Computed values

W incorporated on the Nb sublattice (site 1 of 2) in NbSe2 in P63/mmc, No. 194 (W doping level: 25%) was studied in rMGGAC, where its density of states N(E) averaged over approximately E_F ± 0.4 eV equals 0.562 states/eV per atom. Within PBEsol, the CsCNSe (1 0 0) surface in Pnma, No. 62 (film 12.1 angstroms in thickness) is found to have an electron affinity χ of 1.55 eV. Within r2SCAN, a neutral vacancy on the Si sublattice (site 2 of 4) in ordered Sn0.6Si0.4 in Cm, No. 8 (30-atom cell, Si-rich growth conditions) is found to have a defect formation energy of 1.76 eV. Within vdW-DF3-opt2, a neutral Sb-on-Te antisite defect (site 2 of 3) in SbGaTe3 in P-1, No. 2 (30-atom cell, μ_i = μ_i(pure element)) (remark: doubtful: it includes the strain energy of another functional's geometry) is found to have a defect formation energy of 0.75 eV. A neutral O vacancy (site 1 of 2) in WPO4F in C2/c (28-atom cell) was studied in PBEsol, where its density of states N(E) averaged over approximately E_F ± 0.4 eV equals 0.550 states/eV per atom. The (11-20) surface of LaIrAs2 in R-3m (4.1 Å film) was studied in r2SCAN, where its specific surface energy equals 1.05 J/m^2. NaLi2MoO3F3 in R3 was studied in PBEsol, where its arithmetic mean of the Voigt and Reuss shear moduli equals 30.28 GPa, its aggregate Young's modulus Y (VRH) equals 76.49 GPa, its C11 equals 98.77 GPa, its C12 equals 34.09 GPa, its C13 equals 28.76 GPa and its C33 equals 103.2 GPa. NiSn6Bi in C2/m, No. 12 was studied in PBEsol, where its ΔE_f equals -0.01 eV per atom.